Calculated properties

crystal; space group; case; method; result
Ag2Br3Cl2Cs3; I4/mmm, tetragonal; -2% uniaxial deformation along [110]; rev-vdW-DF2; V/N 37 Å^3/atom
MoNi2W; Pm, monoclinic; -; DFT-HSE06; theoretical Eg 0.0 eV